Computed values

r2SCAN+rVV10 run on TiSn(PO4)2 in P21/m finished: zz component of the Ti electric-field-gradient tensor in its principal axis system = 7.44 ×10²¹ V/m², ηQ(Ti) = 0.61, magnitude of e²qQ/h at the Ti site = 44.5 MHz, highest NQR transition frequency for Ti = 9.16 MHz, zz component of the Sn electric-field-gradient tensor in its principal axis system = -22.3 ×10²¹ V/m², ηQ(Sn) = 0.21
r2SCAN+rVV10 run on C22H14N2 in P-1 finished: zz component of the N electric-field-gradient tensor in its principal axis system = -9.54 ×10²¹ V/m², ηQ(N) = 0.32, magnitude of e²qQ/h at the N site = 4.71 MHz, highest NQR transition frequency for N = 3.91 MHz
DFT-r2SCAN run on La12Fe6Sn in Im-3 finished: zz component of the Sn electric-field-gradient tensor in its principal axis system = 1.81 ×10²¹ V/m², ηQ(Sn) = 0.63
DFT-r2SCAN run on Sr2AgGaF8 in C2/m finished: zz component of the Ag electric-field-gradient tensor in its principal axis system = -16.6 ×10²¹ V/m², ηQ(Ag) = 0.60, zz component of the Sr electric-field-gradient tensor in its principal axis system = -5.93 ×10²¹ V/m², ηQ(Sr) = 0.51, magnitude of e²qQ/h at the Sr site = 43.7 MHz, highest NQR transition frequency for Sr = 7.13 MHz